monoclinic VSn3S8 (space group P2/m) | PBE+D3(BJ) | density of states within about 0.4 eV of the Fermi energy: 0.321 states/eV per atom | spin polarisation in the vicinity of the Fermi level: 48.50 % | largest local magnetic moment (spin contribution): 0.747 μ_B